C8H4K2O4 (P21/c) by r²SCAN+rVV10 -> electron density of states mass 5.9 m_e, effective density of conduction states at 300 K 3.6e+20 per cm³, distance to the next conduction band 0.00 eV, hole mass 7.7 m_e, hole density of states mass 11 m_e, effective density of valence states at 300 K 8.9e+20 per cm³
CaMgBiI (R-3m) by r²SCAN+rVV10 -> electron density of states mass 1.4 m_e, effective density of conduction states at 300 K 4.3e+19 per cm³, distance to the next conduction band 0.33 eV, hole mass 0.82 m_e, hole density of states mass 1.9 m_e, effective density of valence states at 300 K 6.6e+19 per cm³
Ag₂HgBr₃Cl (Cm) by r²SCAN+rVV10 -> electron density of states mass 0.32 m_e, effective density of conduction states at 300 K 4.4e+18 per cm³, distance to the next conduction band 2.08 eV, hole mass 1.7 m_e, hole density of states mass 6.4 m_e, effective density of valence states at 300 K 4e+20 per cm³
Sr₂NBr (P6₃/mmc) by r²SCAN+rVV10 -> electron density of states mass 1.6 m_e, effective density of conduction states at 300 K 4.8e+19 per cm³, distance to the next conduction band 0.20 eV, hole mass 15 m_e, hole density of states mass 28 m_e, effective density of valence states at 300 K 3.7e+21 per cm³
RbSn₂Br₅ (I4/mcm) by r²SCAN+rVV10 -> electron density of states mass 1.1 m_e, effective density of conduction states at 300 K 2.8e+19 per cm³, distance to the next conduction band 0.40 eV, hole mass 2.1 m_e, hole density of states mass 4.5 m_e, effective density of valence states at 300 K 2.4e+20 per cm³
FrFeMo₂O₈ (P3̄) by r²SCAN+U -> electron density of states mass 6.5 m_e, effective density of conduction states at 300 K 4.1e+20 per cm³, distance to the next conduction band of its spin 0.06 eV, hole mass 8.3 m_e, hole density of states mass 9.3 m_e, effective density of valence states at 300 K 7.1e+20 per cm³
Rb₂PbP₄O₁₂ (I4̄) by DFT-r2SCAN -> electron density of states mass 2.9 m_e, effective density of conduction states at 300 K 1.2e+20 per cm³, distance to the next conduction band 0.31 eV, hole mass 1.8 m_e, hole density of states mass 1.7 m_e, effective density of valence states at 300 K 5.4e+19 per cm³
KAu(NO₃)₄ (P2₁/c) by DFT-r2SCAN -> electron density of states mass 31 m_e, effective density of conduction states at 300 K 4.4e+21 per cm³, distance to the next conduction band 0.00 eV, hole mass 42 m_e, hole density of states mass 15 m_e, effective density of valence states at 300 K 1.5e+21 per cm³
NaBiTe2 (R-3m) by r²SCAN+rVV10 -> electron density of states mass 0.25 m_e, effective density of conduction states at 300 K 3.1e+18 per cm³, distance to the next conduction band 0.61 eV, hole mass 0.70 m_e, hole density of states mass 4.2 m_e, effective density of valence states at 300 K 2.1e+20 per cm³
CoMnTeO6 (P42nm) by r²SCAN+U -> electron density of states mass 0.40 m_e, effective density of conduction states at 300 K 6.4e+18 per cm³, distance to the next conduction band of its spin 0.10 eV, distance to the conduction bottom of the other spin 1.15 eV, hole mass 2.8 m_e, hole density of states mass 5.2 m_e
Cu₂AlCrO₄ (P3̄m1) by r²SCAN+U -> electron density of states mass 2.1 m_e, effective density of conduction states at 300 K 7.6e+19 per cm³, distance to the next conduction band of its spin 0.06 eV, hole mass 4.3 m_e, hole density of states mass 10 m_e, effective density of valence states at 300 K 8.2e+20 per cm³
Li3LuI6 (C2) by r²SCAN+rVV10 -> electron density of states mass 2.2 m_e, effective density of conduction states at 300 K 8.2e+19 per cm³, distance to the next conduction band 0.11 eV, hole mass 1.4 m_e, hole density of states mass 3.6 m_e, effective density of valence states at 300 K 1.7e+20 per cm³
Cs₂SrPa₂S₇ (I4/mmm) by r²SCAN+rVV10 -> electron density of states mass 4.6 m_e, effective density of conduction states at 300 K 2.5e+20 per cm³, distance to the next conduction band 0.00 eV, hole mass 1.3 m_e, hole density of states mass 4.2 m_e, effective density of valence states at 300 K 2.1e+20 per cm³
Sr5NpN5 (C2) by DFT-r2SCAN -> electron density of states mass 2.4 m_e, effective density of conduction states at 300 K 9.1e+19 per cm³, distance to the next conduction band of its spin 0.24 eV, hole mass 3.8 m_e, hole density of states mass 7.1 m_e, effective density of valence states at 300 K 4.7e+20 per cm³
La₂SnCl₂ (P3̄m1) by r²SCAN+rVV10 -> electron density of states mass 1.2 m_e, effective density of conduction states at 300 K 3.2e+19 per cm³, distance to the next conduction band 1.10 eV, hole mass 1.0 m_e, hole density of states mass 3.5 m_e, effective density of valence states at 300 K 1.6e+20 per cm³
Bi₂NiRuO₈ (Cmmm) by r²SCAN+U -> electron density of states mass 1.9 m_e, effective density of conduction states at 300 K 6.6e+19 per cm³, distance to the next conduction band of its spin 0.28 eV, hole mass 1.2 m_e, hole density of states mass 2.5 m_e, effective density of valence states at 300 K 9.8e+19 per cm³
KCuHfF₇ (Cmcm) by DFT-r2SCAN -> electron density of states mass 13 m_e, effective density of conduction states at 300 K 1.2e+21 per cm³, distance to the next conduction band of its spin 0.00 eV, hole density of states mass 21 m_e, effective density of valence states at 300 K 2.4e+21 per cm³, distance to the next valence band of its spin 0.00 eV
MnV₃(PO₄)₄ (Pm) by r²SCAN+U -> electron density of states mass 4.7 m_e, effective density of conduction states at 300 K 2.6e+20 per cm³, distance to the next conduction band of its spin 0.43 eV, distance to the conduction bottom of the other spin 1.51 eV, hole mass 5.1 m_e, hole density of states mass 4.2 m_e
Cs₂AgVBr₆ (Fm3̄m) by r²SCAN+U+rVV10 -> electron density of states mass 12 m_e, effective density of conduction states at 300 K 1e+21 per cm³, distance to the next conduction band of its spin 0.59 eV, hole mass 3.1 m_e, hole density of states mass 11 m_e, effective density of valence states at 300 K 8.6e+20 per cm³
K₂CdNpSe₄ (P2/m) by r²SCAN+rVV10 -> electron density of states mass 13 m_e, effective density of conduction states at 300 K 1.2e+21 per cm³, distance to the next conduction band of its spin 0.04 eV, hole mass 1.1 m_e, hole density of states mass 1.9 m_e, effective density of valence states at 300 K 6.6e+19 per cm³
Rb₃Na(CO₃)₂ (P3̄m1) by DFT-r2SCAN -> electron density of states mass 0.58 m_e, effective density of conduction states at 300 K 1.1e+19 per cm³, distance to the next conduction band 1.44 eV, hole mass 4.4 m_e, hole density of states mass 5.7 m_e, effective density of valence states at 300 K 3.4e+20 per cm³
CrSnTaO6 (P-31c) by r²SCAN+U -> electron density of states mass 4.1 m_e, effective density of conduction states at 300 K 2.1e+20 per cm³, distance to the next conduction band of its spin 0.00 eV, hole mass 5.6 m_e, hole density of states mass 6.8 m_e, effective density of valence states at 300 K 4.4e+20 per cm³
rhombohedral AgTaO₃ (R3c) by DFT-r2SCAN -> electron density of states mass 1.8 m_e, effective density of conduction states at 300 K 6.2e+19 per cm³, distance to the next conduction band 1.10 eV, hole mass 2.7 m_e, hole density of states mass 8.1 m_e, effective density of valence states at 300 K 5.7e+20 per cm³
YScCF₂ (P3m1) by DFT-r2SCAN -> electron density of states mass 1.7 m_e, effective density of conduction states at 300 K 5.4e+19 per cm³, distance to the next conduction band 2.40 eV, hole mass 2.2 m_e, hole density of states mass 7.7 m_e, effective density of valence states at 300 K 5.4e+20 per cm³
LiSr₃MoO₆ (C2/c) by r²SCAN+U -> electron density of states mass 1.3 m_e, effective density of conduction states at 300 K 3.8e+19 per cm³, distance to the next conduction band of its spin 0.25 eV, distance to the conduction bottom of the other spin 0.50 eV, hole mass 8.9 m_e, hole density of states mass 7.9 m_e
C₁₀H₁₂F₆O₆ (P2₁/c) by r²SCAN+rVV10 -> electron density of states mass 13 m_e, effective density of conduction states at 300 K 1.1e+21 per cm³, distance to the next conduction band 0.00 eV, hole mass 43 m_e, hole density of states mass 20 m_e, effective density of valence states at 300 K 2.3e+21 per cm³
Hf2NiPdSn2 (Pm) by DFT-r2SCAN -> electron density of states mass 0.61 m_e, effective density of conduction states at 300 K 1.2e+19 per cm³, distance to the next conduction band 0.17 eV, hole mass 0.90 m_e, hole density of states mass 1.7 m_e, effective density of valence states at 300 K 5.6e+19 per cm³
Sr2FePuO6 (P21/c) by r²SCAN+U -> electron density of states mass 18 m_e, effective density of conduction states at 300 K 2e+21 per cm³, distance to the next conduction band of its spin 0.00 eV, distance to the conduction bottom of the other spin 0.51 eV, hole mass 3.1 m_e, hole density of states mass 2.1 m_e
BaAuScSe₃ (Cmcm) by r²SCAN+rVV10 -> electron density of states mass 1.4 m_e, effective density of conduction states at 300 K 4.1e+19 per cm³, distance to the next conduction band 0.00 eV, hole mass 0.64 m_e, hole density of states mass 0.82 m_e, effective density of valence states at 300 K 1.9e+19 per cm³
Tl₂MgCrF₆ (I4/mmm) by r²SCAN+U -> electron density of states mass 0.38 m_e, effective density of conduction states at 300 K 5.9e+18 per cm³, distance to the next conduction band of its spin 1.30 eV, distance to the conduction bottom of the other spin 0.53 eV, hole mass 10 m_e, hole density of states mass 9.6 m_e
Fr₂KTmCl₆ (Fm3̄m) by r²SCAN+rVV10 -> electron density of states mass 0.38 m_e, effective density of conduction states at 300 K 5.9e+18 per cm³, distance to the next conduction band 0.18 eV, hole mass 3.2 m_e, hole density of states mass 11 m_e, effective density of valence states at 300 K 9.4e+20 per cm³
Rb₂KCrOF₅ (Fmm2) by r²SCAN+U -> electron density of states mass 4.7 m_e, effective density of conduction states at 300 K 2.5e+20 per cm³, distance to the next conduction band of its spin 1.87 eV, distance to the conduction bottom of the other spin 1.68 eV, hole mass 13 m_e, hole density of states mass 7.2 m_e